Q: What does r2SCAN give for PSeO (I4/mmm)?
A: The mass per unit volume is 4.626 g/cm³, the ⟨dNN⟩ is 2.149 Å, the lattice parameter a is 3.527 Å, the unit-cell parameter c is 14.54 Å and the ⟨d⟩ from the P site to its 4 NNs is 2.060 Å.

Task: estimate the r2SCAN result for TlICl6 (R-3m) (remark: without LO-TO splitting).
Answer: highest phonon wavenumber at q = 0 (without LO–TO splitting) 299 cm^-1

Q: What does r2SCAN+rVV10 give for PtTeSe4 (C2/m) (remark: without LO-TO splitting)?
A: The highest phonon wavenumber at q = 0 (without LO–TO splitting) is 223 cm^-1.

Task: estimate the PBEsol result for Sc4SnSe3 (Cmmm) ((010) biaxial strain, ε = -0.75%).
Answer: D(E) averaged from about 0.2 eV below to about 0.2 eV above EF 0.460 states/eV per atom, strain energy 1.599 meV per atom and half-trace of the in-plane stress tensor (compression negative) -1.676 GPa

Q: What does HSE06 give for PdGeS (Pca2_1)?
A: The longest Ge bond length in the first coordination shell is 2.473 Å.

Task: estimate the PET-OMat-S (machine-learned potential) result for Hf4MnRu (Pmmn) (remark: without LO-TO splitting).
Answer: highest phonon wavenumber at q = 0 (without LO–TO splitting) 229 cm^-1

Q: What does PBEsol give for NiWSb2 (P6_3/mmc)?
A: The heat of formation is 0.2 eV atom⁻¹.

Task: estimate the r2SCAN+D3(BJ) result for GaSb3S2Se2Te2 (Cm).
Answer: me* 0.29 m₀